Calculations on Na<sub>2</sub>NpF<sub>6</sub> in P321, #150 with r2SCAN+U yield a largest magnetic moment from the spin density integrated over an atomic sphere of 2.59 Bohr magnetons. Calculations on (H<sub>3</sub>O)Cr(H<sub>5</sub>O<sub>2</sub>)F<sub>5</sub>·2H<sub>2</sub>O in Pc, #7 with r2SCAN+U+rVV10 yield a largest magnetic moment from the spin density integrated over an atomic sphere of 2.39 Bohr magnetons and an energy by which the best altermagnetic configuration is favored over the best non-altermagnetic one of -17 meV per magnetic atom. With r2SCAN+U, we obtain for Tl<sub>2</sub>Ba<sub>4</sub>Cu<sub>2</sub>HgO<sub>10</sub> in I4/mmm, #139 a largest magnetic moment from the spin density integrated over an atomic sphere of 0.56 Bohr magnetons. With r2SCAN, we obtain for V<sub>5</sub>W<sub>2</sub>Fe in I4/mmm, #139 a largest magnetic moment from the spin density integrated over an atomic sphere of 2.07 Bohr magnetons. With r2SCAN, we obtain for Ti<sub>8</sub>GaSb<sub>2</sub> in C2/m, #12 a largest magnetic moment from the spin density integrated over an atomic sphere of 0.86 Bohr magnetons. Calculations on T′-phase Eu<sub>2</sub>CuO<sub>4</sub> with r2SCAN+U yield a largest magnetic moment from the spin density integrated over an atomic sphere of 5.95 Bohr magnetons. With r2SCAN, we obtain for Fe2Rh3Pt4 in C2/m a largest magnetic moment from the spin density integrated over an atomic sphere of 3.44 Bohr magnetons. Calculations on Ca<sub>2</sub>MnInO<sub>5</sub> in P2<sub>1</sub>, #4 with r2SCAN+U yield a largest magnetic moment from the spin density integrated over an atomic sphere of 3.22 Bohr magnetons and an energy by which the best altermagnetic configuration is favored over the best non-altermagnetic one of -37 meV per magnetic atom.